{"formula": "Ta2C", "sg": "P-3m1", "case": "dissolved In, rich limits set by the pure elements or spontaneous vacancies, ignoring other compounds", "xc": "r2SCAN", "remark": "this method missed its lab check", "Q (V_Ta mechanism, equilibrium, Ta-rich, from the most stable site) [eV]": 8.51, "equilibrium activation energy for diffusion by the Ta vacancy mechanism, relative to its most stable site (C-rich limit) [eV]": 7.41}
{"formula": "Ta2N", "sg": "P-31m", "case": "Fe solute, chemical potentials bounded by the elemental phases or spontaneous vacancy formation, competing compounds not considered", "xc": "optB86b-vdW on r2SCAN geometries", "remark": "the same calculation in r2SCAN missed its lab check", "Q (V_Ta mechanism, equilibrium, Ta-rich, from the most stable site) [eV]": 5.37, "equilibrium activation energy for diffusion by the Ta vacancy mechanism, relative to its most stable site (N-rich limit) [eV]": 3.82}
{"formula": "TaN", "sg": "P-6m2", "case": "Fe solute, chemical potentials bounded by the elemental phases or spontaneous vacancy formation, competing compounds not considered", "xc": "optB86b-vdW on r2SCAN geometries", "remark": "the same calculation in r2SCAN missed its lab check", "Q (V_Ta mechanism, equilibrium, Ta-rich, from the most stable site) [eV]": 6.44, "equilibrium activation energy for diffusion by the Ta vacancy mechanism, relative to its most stable site (N-rich limit) [eV]": 3.77}